DFT results

We ran r2SCAN on WTa₇Si₁₆(315) [F222] and found that its specific surface energy is 2.04 J/m2. When ZnFe₂Se₄O₁₆ [P-1] is calculated with r²SCAN+U, the theoretical density is 3.27 g/cc and the energy relative to competing phases is 24 meV per atom. When Mo5SiB2 [I4/mcm] is calculated with r2SCAN, the net magnetization is 0.00 Bohr magnetons per atom. We ran r2SCAN on Sr8Ca7CrO16 [P-1] (remark: the magnetic order is undecided) and found that its maximum atomic magnetic moment μ_max is 3.14 μB, its saturation magnetization is 0.09 T and its energetic preference for ferromagnetism over the lowest-lying alternative ordering is 0.0 meV per magnetic atom. We ran r2SCAN on stannite CZSiS [I-42m] and found that its B_0 is 88 GPa. When AlO(OH) [Pnma] is calculated with r²SCAN, with faces that a learned potential relaxed and DFT didn't, the E_f (5 nm NP, from slabs relaxed by MLIP, not DFT) is -2.399 eV/atom. When InTlPtPdBa [P4/nmm] is calculated with r2SCAN, the net magnetization is 0.00 Bohr magnetons per atom. When RuNi₂Fe₂Mn₃Zr₄ [Amm2] is calculated with r2SCAN, the formation enthalpy is -0.26 eV/atom. We ran r²SCAN+U on PtCu₆O₈ [Immm] and found that its volume per atom is 11.5 Å3/atom. When the (012) surface of Sr2BeSb2 [Pmmn] is calculated with r²SCAN+rVV10, the specific surface energy is 0.64 J/m2. We ran r²SCAN+rVV10 on strontium orthoborate [R-3c] and found that its modulus of rigidity is 32 GPa and its Young's modulus of elasticity is 86 GPa. When SnCr₂F₈ [P-1] is calculated with r2SCAN, the maximum atomic magnetic moment μ_max is 2.38 μB, the saturation magnetization is 0.00 T and the energetic preference for ferromagnetism over the lowest-lying alternative ordering is -9 meV per magnetic atom. We ran r²SCAN+rVV10 on Cs₈S₄H₇Se₃F(111) [Pm] and found that its specific surface energy is 0.27 J/m2. When Sc3C2 [Fddd] is calculated with r2SCAN, the modulus of rigidity is 75 GPa and the Young's modulus of elasticity is 182 GPa. When AlGaTiGe [P4/nmm] is calculated with LDA, the B_0 is 123 GPa. When ThAl3 [P63/mmc] (elements: metals) is calculated with r2SCAN, the minimum site-exchange energy of two unlike atoms is 3.69 eV. We ran rev-vdW-DF2 on ScTe₂(001) [C2/m] and found that its WF is 5.33 eV. We ran r2SCAN on ZrMgN₂ [Fd-3m] and found that its net magnetization is 0.00 Bohr magnetons per atom. When tetraphosphorus trisulfide diiodide [Pnma] is calculated with r²SCAN+rVV10, the formation enthalpy is -0.15 eV/atom. When Zr2Tc2C3 [C2/m] is calculated with r2SCAN, the modulus of rigidity is 134 GPa and the Young's modulus of elasticity is 338 GPa. We ran r²SCAN+rVV10 on InLa₄CsTe₄ [P2/m] and found that its net magnetization is 0.00 Bohr magnetons per atom. We ran r2SCAN on BiAg₂O₄ [P4₃] and found that its calculated energy gap is 0.07 eV. We ran r²SCAN+rVV10 on AgLiKSbS₄ [P-42₁m] and found that its B_0 is 34 GPa. We ran HSE06 on BeSrPH [P3m1] and found that its volume per atom is 15.2 Å3/atom.